Simulation summary

a-Al2O3 with OH coverage of 7.2 nm⁻², O atom (in CO2; bonded to C; accepting 2 H bonds from O) of reacted CO2 (turned into CHO3 (with OH from the slab, on Al)), adsorbate coverage of 0.90 per nm² | r²SCAN ΔSCF on r²SCAN+rVV10 geometries (remark: one small patch, and a learned potential made the glass; the surface is metastable, as it has a lower form; other products may be lower) | O 1s XPS peak position on a binding-energy scale zeroed at the adsorbate-free surface's vacuum level and calibrated with one measured line 537.31 eV | XPS chemical shift of O 1s from the substrate component 1.28 eV | O 1s initial-state shift vs. the substrate line 0.57 eV | final-state relaxation term in BE(O 1s) − BE(substrate O 1s) 0.71 eV
α-cristobalite SiO2(101) with 4.9 single silanols per nm², surface O atom (bonded to Si, and to Mo of the adsorbate; 0.5 Å below the adsorbate-free surface's top heavy atom) beside the adsorbed product of the step O-MoCl4* + NH3 → O-MoCl3(NH2)* + HCl (earlier: MoCl5 binds at O-H and loses Cl as HCl), coverage 0.61 per nm² | r²SCAN ΔSCF on r²SCAN+rVV10 geometries (remark: its lab check passed, but had no case like this; the product may have lower forms) | O 1s XPS peak position on a binding-energy scale zeroed at the adsorbate-free surface's vacuum level and calibrated with one measured line 538.35 eV | XPS chemical shift of O 1s from the substrate component 0.37 eV | O 1s initial-state shift vs. the substrate line 1.55 eV | final-state relaxation term in BE(O 1s) − BE(substrate O 1s) -1.18 eV
hydroxylated monoclinic HfO2(-111), with 2.3 terminal OH and 2.3 bridging OH per nm², O atom (bonded to O and 2 Hf of the surface) of adsorbed atomic O, coverage 0.76 per nm² | PBEsol ΔSCF on r²SCAN+rVV10 geometries (remark: its lab check passed, but had no case like this; less sure, as electrons probably drifted into a level that the hole pulls down) | O 1s XPS peak position on a binding-energy scale zeroed at the adsorbate-free surface's vacuum level and calibrated with one measured line 537.49 eV | XPS chemical shift of O 1s from the substrate component 2.15 eV
0.25 ML O(hcp)/Ru(0001)-(2×2), O atom (in O2Ru; bonded to Ru) of reacted RuO4 (split into O2Ru (on Ru) and 2 × O (on Ru)), adsorbate coverage of 0.99 per nm² | PBEsol ΔSCF on r²SCAN+rVV10 geometries (remark: its lab check passed, but had no case like this; other products may be lower) | O 1s core-level binding energy (CLBE, Fermi-level reference, aligned to one measured peak) 529.69 eV